r2SCAN gives LiGaSeS (I212121) (-1.5% biaxial strain in the (001) plane) a perpendicular strain ε_⊥ along the (001) normal of 1.816 %.
LDA gives tetragonal SiS2 (I-42d) (+0.8% biaxial strain in the (001) plane) a strain energy E_s of 0.161 meV atom⁻¹ and an average of the two in-plane principal stresses (tension taken as positive) of 0.151 GPa.
HISS gives NaBaAgVSe4 (I-4, tetragonal) (remark: doubtful) a calculated band gap of 0.42 eV.
r2SCAN gives MoPd2 (R-3m) a calculated band gap of 0.00 eV.
PBEsol predicts that coesite (silica) has an ε_∞ (isotropic average) of 2.681 and a direction-averaged n(0) of 1.637. When it is measured, the refractive index is 1.599 (coesite, monoclinic, at 589 nm). When SiO2 (phase not stated) is measured, the electronic permittivity is 2.3 (square of refractive index).
PBEsol gives HfRu3N4 (Pm-3m) a V/N of 10.1 Å^3/atom.
HSE06 predicts that Cs2AgCuTe2 (Amm2, orthorhombic) has a V/N of 36.5 Å^3/atom.
PBEsol gives RaMg2SeS2 (Immm, orthorhombic) a bulk modulus B of 54 GPa.
LDA gives ordered HfSeTe0.25S0.75 (P3m1, trigonal) (remark: doubtful: it includes the strain energy of another functional's geometry) a heat of formation of -1.38 eV per atom.
HISS gives ordered ScZr0.5Ti0.5In (P-3m1, trigonal) a net spin moment of 0.64 μB per atom.
LDA gives ordered GaP0.4As0.4Sb0.2 (Imm2, orthorhombic) a V/N of 22.1 Å^3/atom.
r2SCAN predicts that Sc2Zr3Zn2 (R3m, rhombohedral) (remark: doubtful: the average over energy may be far from the value at the Fermi level itself, and can even change the other way) has a near-Fermi-level density of states (DOS, window half-width ≈ 0.2 eV) of 0.508 states/eV per atom.
SevenNet-0 (machine-learned potential) gives IrIn2 (Fm-3m, cubic) a bulk modulus B of 90 GPa.
MS-PBEl predicts that YRuO3 (Pnma) has a net spin moment of 0.20 μB per atom.
SevenNet-l3i5 (machine-learned potential) predicts that KBiF4 (P4/mmm, tetragonal) has an elastic constant C44 of 17.17 GPa, a polycrystalline Poisson's ratio ν (Hill average) of 0.289, a longitudinal sound speed in the polycrystalline material of 4.070 km/s, a polycrystalline transverse sound velocity of 2.219 km/s and a Θ_D (elastic) of 287.1 K.
r2SCAN predicts that SrSnBr6 (Fm-3m) has a calculated band gap of 1.28 eV.